Simulation summary

Compound & Space group & Functional & Wavelength (dip in reflectance) [nm] & Reflectance (dip in reflectance) [%] \\
\hline
AlTa2Zr & #99 & DFT (r2SCAN) & 560 & 53 \\